Calculated properties

Within B2GP-PLYP-D3(BJ)//ωB97X-D3(BJ), the gas-phase dissociative electron attachment e⁻ + Te(NEt2)(OH) → Te(OH) + NEt2⁻ (remark: not checked against measurements) is found to have a thermochemical onset at 0 K of 1.33 eV. the gas-phase ion-pair formation e⁻ + Si(tBu)F3 → SiF3⁻ + tBu⁺ + e⁻ was studied in CCSD(T)//ωB97X-D3(BJ) (remark: not checked against measurements), where its thermochemical onset at 0 K equals 8.40 eV. Within r²SCAN-D4//ωB97X-D3(BJ), the gas-phase dissociative ionization e⁻ + MoCl5(py) → MoCl5 + pyridine⁺ + 2 e⁻ (py: pyridine) (remark: not checked against measurements) is found to have a thermochemical onset at 0 K of 9.92 eV. the gas-phase dissociative ionization e⁻ + Sc(tBu)Cl2 → ScCl2⁺ + tBu + 2 e⁻ was studied in CCSD(T)//ωB97X-D3(BJ) (remark: not checked against measurements), where its thermochemical onset at 0 K equals 9.97 eV. the polar dissociation of an isolated Fe(CO)3(N2) molecule to Fe(CO)3⁻ and N2⁺ by electron impact was studied in CCSD(T)//ωB97X-D3(BJ) (remark: not checked against measurements; some of this molecule's thresholds have a large triples correction; spin-contaminated; a ground state's spin is unsure), where its thermochemical onset at 0 K equals 14.60 eV. Within B2GP-PLYP-D3(BJ)//ωB97X-D3(BJ), the gas-phase dissociative ionization e⁻ + ScEt2(NH2) → ScEt2 + NH2⁺ + 2 e⁻ (remark: not checked against measurements) is found to have a thermochemical onset at 0 K of 15.56 eV. the gas-phase dissociative ionization e⁻ + BMe3(OMe2) → BMe3 + Me2O⁺ + 2 e⁻ was studied in r²SCAN-D4//ωB97X-D3(BJ) (remark: not checked against measurements), where its thermochemical onset at 0 K equals 9.61 eV. Within ωB97M-V//ωB97X-D3(BJ), the gas-phase dissociative ionization e⁻ + GeH3(hmds) → GeH2(hmds) + H⁺ + 2 e⁻ (hmds: bis(trimethylsilyl)amido) (remark: not checked against measurements) is found to have a thermochemical onset at 0 K of 16.89 eV.